1. hexagonal gallium(III) nitride, vacant N site adjacent to a Fe dopant on a Ga site, charge +1, spin 5/2, about Cs symmetry, nucleus: Ga with 3 N at 1.93 to 1.94 Å, 3.21 Å from the atom with the most spin, mean of 2 alike: HSE ⁶⁹Ga quadrupolar coupling constant C_Q 49.0 MHz, η 0.08, spin density integrated over the atom's Voronoi cell 0.043 electrons, local s-channel spin population (PAW-sphere projection) 0.005 electrons, site-projected net spin of p character (PAW sphere) 0.015 electrons, d-orbital spin population in the atom's PAW sphere 0.001 electrons